Computed values

amorphous In-Ga-Zn oxide (In:Ga:Zn = 10:1:1), O atom (bonded to 2 In and 1 Zn; 3.24 Å from the defect) at an O vacancy holding one H (charge -1; as H on metal; the missing O was bonded to 4 In; nearest metals In at 2.0 Å, In at 2.0 Å, In at 2.5 Å, In at 2.5 Å and Zn at 3.4 Å) / HSE06 on r²SCAN geometries (remark: such values missed their lab check; a learned potential made the glass; it may ionize in a larger cell; metals trap two of the electrons, and in HSE06 such forms are almost never as stable as charge +1) / ¹⁷O C_Q: 4.41 MHz